Simulation summary

crystal & space group & functional & result \\
\hline
Y$_2$Pd$_2$Si & C2/c, No. 15 & r²SCAN & imaginary part of the interband dielectric function at 3 eV 8.5; imaginary part of the interband dielectric function at 5 eV 8.3 \\
SrYAu$_2$Ga$_4$ & Amm2, No. 38 & r²SCAN & imaginary part of the interband dielectric function at 0.5 eV 43; imaginary part of the interband dielectric function at 0.75 eV 27; imaginary part of the interband dielectric function at 1 eV 43; imaginary part of the interband dielectric function at 1.25 eV 40; imaginary part of the interband dielectric function at 1.5 eV 29; imaginary part of the interband dielectric function at 2 eV 21 \\
Ni$_3$PtGe$_4$ & Pm, No. 6 & r²SCAN & imaginary part of the interband dielectric function at 0.5 eV 52; imaginary part of the interband dielectric function at 0.75 eV 27; imaginary part of the interband dielectric function at 1 eV 22; imaginary part of the interband dielectric function at 1.25 eV 24; imaginary part of the interband dielectric function at 1.5 eV 24; imaginary part of the interband dielectric function at 2 eV 23 \\
La$_4$InN & Cmcm, No. 63 & r²SCAN & imaginary part of the interband dielectric function at 0.5 eV 53; imaginary part of the interband dielectric function at 0.75 eV 37; imaginary part of the interband dielectric function at 1 eV 30; imaginary part of the interband dielectric function at 1.25 eV 25; imaginary part of the interband dielectric function at 1.5 eV 27; imaginary part of the interband dielectric function at 2 eV 18 \\
TiTa2C3 & Immm & r²SCAN & imaginary part of the interband dielectric function at 3 eV 8.0; imaginary part of the interband dielectric function at 5 eV 11 \\
BaSrCu$_2$Sn$_4$ & Amm2, No. 38 & r²SCAN & imaginary part of the interband dielectric function at 0.5 eV 37; imaginary part of the interband dielectric function at 0.75 eV 19; imaginary part of the interband dielectric function at 1 eV 17; imaginary part of the interband dielectric function at 1.25 eV 18; imaginary part of the interband dielectric function at 1.5 eV 14; imaginary part of the interband dielectric function at 2 eV 16 \\
CaYCu2 & Fm-3m & r²SCAN & imaginary part of the interband dielectric function at 0.5 eV 55; imaginary part of the interband dielectric function at 0.75 eV 23; imaginary part of the interband dielectric function at 1 eV 10; imaginary part of the interband dielectric function at 1.25 eV 5.3; imaginary part of the interband dielectric function at 1.5 eV 4.0; imaginary part of the interband dielectric function at 2 eV 6.3 \\
Sr$_3$Rh$_2$Zn$_9$ & Immm, No. 71 & r²SCAN & imaginary part of the interband dielectric function at 0.5 eV 98; imaginary part of the interband dielectric function at 0.75 eV 52; imaginary part of the interband dielectric function at 1 eV 37; imaginary part of the interband dielectric function at 1.25 eV 26; imaginary part of the interband dielectric function at 1.5 eV 19; imaginary part of the interband dielectric function at 2 eV 14 \\